| compound | symmetry | system | method | remark | result | measured |
|---|---|---|---|---|---|---|
| ordered InP0.2Sb0.8 | R3m | -1.5% (0001) biaxial strain | r2SCAN meta-GGA | - | lowest zone-centre optic mode frequency (negative when imaginary) 26.45 cm-1 | - |
| Be2CdZn2S5 | R3m | +2% biaxial strain in the (11-20) plane | GGA-PBEsol | - | lowest zone-centre optic mode frequency (negative when imaginary) 44.10 cm-1 | - |
| ScNiF6 | R-3 | - | HSE06 hybrid DFT | - | lowest zone-centre optic mode frequency (negative when imaginary) 68.43 cm-1 | - |
| LaY2LuO6 | P3m1 | -1% biaxial strain in the (0001) plane | GGA-PBEsol | - | lowest zone-centre optic mode frequency (negative when imaginary) 67.21 cm-1; relative permittivity εr (electronic contribution, averaged over directions) 4.661; orientationally averaged refractive index in the long-wavelength limit 2.159; Δn (ne − no) -0.041 | - |
| PbCd2SeTe2 | Cm | +0.75% strain applied along the [010] axis | GGA-PBEsol | - | lowest zone-centre optic mode frequency (negative when imaginary) 21.23 cm-1; relative permittivity εr (electronic contribution, averaged over directions) 8.668; orientationally averaged refractive index in the long-wavelength limit 2.944 | - |
| Sn2Pb3S3Se2 | R-3m | - | r2SCAN meta-GGA | - | lowest zone-centre optic mode frequency (negative when imaginary) -42.80 cm-1 | - |
| IrN2 | P21/c | -1.2% biaxial strain in the (010) plane | CHGNet 0.3.0 (machine-learned potential) | doubtful | lowest zone-centre optic mode frequency (negative when imaginary) 74.78 cm-1 | - |
| SiO2 | I-42d | - | GGA-PBEsol | - | lowest zone-centre optic mode frequency (negative when imaginary) 130.7 cm-1; relative permittivity εr (electronic contribution, averaged over directions) 2.238; orientationally averaged refractive index in the long-wavelength limit 1.496; Δn (ne − no) 0.004 | SiO2 (amorphous): electronic permittivity 2.1, refractive index 1.46 (glass); SiO2 (quartz, P3121): size of the birefringence 0.0088 (single crystal, at 1000 nm) |
| B19 TiPt | Pmma | - | r2SCAN meta-GGA | - | lowest zone-centre optic mode frequency (negative when imaginary) 69.73 cm-1 | - |
| Hf2PtSSe5 | P3m1 | under an applied pressure of 4 GPa | r2SCAN+rVV10 | - | lowest zone-centre optic mode frequency (negative when imaginary) 30.60 cm-1 | - |
| V2NbNi | P4/mmm | - | GGA-PBEsol | - | lowest zone-centre optic mode frequency (negative when imaginary) 134.4 cm-1 | - |
| FrLuS2 | P63/mmc | - | GGA-PBEsol | - | lowest zone-centre optic mode frequency (negative when imaginary) 35.40 cm-1; relative permittivity εr (electronic contribution, averaged over directions) 5.651; orientationally averaged refractive index in the long-wavelength limit 2.377; Δn (ne − no) -0.083 | - |
| LaYInAl | F-43m | - | GGA-PBEsol | - | lowest zone-centre optic mode frequency (negative when imaginary) 126.9 cm-1 | - |
| In2SnS5 | P1 | - | HSE06 hybrid DFT | - | lowest zone-centre optic mode frequency (negative when imaginary) 41.23 cm-1 | - |
| Pb6HgSe7 | I4/mmm | - | GFN1-xTB (tight binding) | - | lowest zone-centre optic mode frequency (negative when imaginary) 12.38 cm-1 | - |
| KRb2F3 | I4/mmm | - | GGA-PBEsol | - | lowest zone-centre optic mode frequency (negative when imaginary) -121.8 cm-1; relative permittivity εr (electronic contribution, averaged over directions) 1.859; orientationally averaged refractive index in the long-wavelength limit 1.363; Δn (ne − no) -0.022 | - |
| ScHfTaO6 | P42nm | +1.5% strain applied along the [100] axis | r2SCAN meta-GGA | - | lowest zone-centre optic mode frequency (negative when imaginary) 63.24 cm-1; relative permittivity εr (electronic contribution, averaged over directions) 4.664; orientationally averaged refractive index in the long-wavelength limit 2.160 | - |
| BaTa2O6 | P4/mmm | on the lattice of SrTa2O6 | MACE-MPA-0 (machine-learned potential) | - | lowest zone-centre optic mode frequency (negative when imaginary) 62.34 cm-1 | - |
| Hf2NbBi | P4/mmm | - | r2SCAN meta-GGA | - | lowest zone-centre optic mode frequency (negative when imaginary) 95.89 cm-1 | - |
| Rh2ZnAl | Fm-3m | +2% strain applied along the [001] axis | GGA-PBEsol | - | lowest zone-centre optic mode frequency (negative when imaginary) 185.6 cm-1 | - |
| Mg2HgO3 | C2/c | - | GGA-PBEsol | - | lowest zone-centre optic mode frequency (negative when imaginary) -63.78 cm-1 | - |
| full-Heusler TiNi2In | - | - | AM05 | - | lowest zone-centre optic mode frequency (negative when imaginary) 127.2 cm-1 | - |
| CsKS | R-3m | - | PET-OMAD-S (machine-learned potential) | - | lowest zone-centre optic mode frequency (negative when imaginary) 46.43 cm-1; Tr(κL)/3 at 300 K 0.908 W m⁻¹ K⁻¹; lattice thermal conductivity κ⊥ (normal to c) at 300 K 0.957 W m⁻¹ K⁻¹; lattice thermal conductivity in the c direction at 300 K 0.811 W m⁻¹ K⁻¹; average lattice thermal conductivity of the isotopically pure crystal at 300 K 0.909 W m⁻¹ K⁻¹ | - |
| Ba3Au2Zn2As4 | P-3m1 | - | BEEF-vdW | doubtful: differences from other cells or methods may come from unequal k-meshes, smearings or other settings | lowest zone-centre optic mode frequency (negative when imaginary) 32.57 cm-1 | - |
| PtCl3I | C2/m | - | rVV10 | - | lowest zone-centre optic mode frequency (negative when imaginary) 58.77 cm-1 | - |
| LaScGa2 | P4/mmm | -1% strain applied along the [001] axis | GGA-PBEsol | - | lowest zone-centre optic mode frequency (negative when imaginary) 89.62 cm-1 | - |
| MgRuGa | Pmmm | +0.8% (100) biaxial strain | r2SCAN meta-GGA | - | lowest zone-centre optic mode frequency (negative when imaginary) 144.9 cm-1 | - |
| monoclinic HfO2 | - | - | r2SCAN meta-GGA | - | lowest zone-centre optic mode frequency (negative when imaginary) 116.1 cm-1; Tr(κL)/3 at 300 K 12.52 W m⁻¹ K⁻¹; average lattice thermal conductivity of the isotopically pure crystal at 300 K 12.56 W m⁻¹ K⁻¹ | thermal conductivity 1.67 W/(m K) (monoclinic, 311 K) |
| WRh | P4/nmm | - | PET-OMAD-S (machine-learned potential) | - | lowest zone-centre optic mode frequency (negative when imaginary) 80.72 cm-1 | - |
| Zr2Te | P63/mmc | - | HSE06 hybrid DFT | - | lowest zone-centre optic mode frequency (negative when imaginary) 73.91 cm-1 | - |
| In3AlSb2As2 | R3m | -2.4% biaxial strain in the (0001) plane | r2SCAN meta-GGA | - | lowest zone-centre optic mode frequency (negative when imaginary) 28.42 cm-1 | - |
| Lu2InSn3O6 | C2/m | -3% (010) biaxial strain | r2SCAN meta-GGA | - | lowest zone-centre optic mode frequency (negative when imaginary) 36.99 cm-1 | - |